Within DFT-r2SCAN, a (010) slab of LiAg₃Ru₂O₆ (space group No. 12) (13.3 Å thick layer) is found to have an average nearest-neighbor distance ⟨d_NN⟩ of 1.981 Å, a film thickness (nucleus to nucleus) of 13.29 Å and a closest atom–atom distance of 1.770 Å.

Within DFT-r2SCAN, a (112̄0) slab of Zr₂Zn₂GaAl (space group No. 187) (8.5 Å thick layer) is found to have an average nearest-neighbor distance ⟨d_NN⟩ of 2.640 Å, a film thickness (nucleus to nucleus) of 6.819 Å and a closest atom–atom distance of 2.417 Å.

Within DFT-r2SCAN, a (101) slab of Ni₂AuIn₂ (space group No. 127) (12.0 Å thick layer) is found to have an average nearest-neighbor distance ⟨d_NN⟩ of 2.542 Å, a film thickness (nucleus to nucleus) of 11.39 Å and a closest atom–atom distance of 2.399 Å.

The (100) surface of HfGeTe (space group P4/nmm) (9.6 Å film) was studied in DFT-PBEsol, where its average nearest-neighbor distance ⟨d_NN⟩ equals 2.803 Å, its film thickness (nucleus to nucleus) equals 8.014 Å and its closest atom–atom distance equals 2.687 Å.

Within DFT-r2SCAN, a (112̄0) slab of Mo₂CSi (space group No. 187) (8.9 Å thick layer) is found to have an average nearest-neighbor distance ⟨d_NN⟩ of 2.206 Å, a film thickness (nucleus to nucleus) of 7.530 Å and a closest atom–atom distance of 1.977 Å.

The (110) surface of IrPt4Ni5 (space group P4/mmm) (7.6 Å film) was studied in DFT-r2SCAN, where its average nearest-neighbor distance ⟨d_NN⟩ equals 2.554 Å, its film thickness (nucleus to nucleus) equals 5.719 Å and its closest atom–atom distance equals 2.487 Å.

Within DFT-r2SCAN, a (001) slab of LaAu (space group No. 62) (8.9 Å thick layer) is found to have an average nearest-neighbor distance ⟨d_NN⟩ of 3.027 Å, a film thickness (nucleus to nucleus) of 7.573 Å and a closest atom–atom distance of 2.965 Å.

Within DFT-r2SCAN, the (11-20) surface of SrCu3 (space group R-3m) (8.3 Å film) is found to have an average nearest-neighbor distance ⟨d_NN⟩ of 2.545 Å, a film thickness (nucleus to nucleus) of 6.583 Å and a closest atom–atom distance of 2.390 Å.